DFT results

* InAlSTe (No. 5): DFT-PBE computed band gap 0.54 eV